Computed values

BiFeO₃ in No. 161 / DFT-PBEsol (remark: not the ground state) / formation energy per atom: -1.26 eV atom⁻¹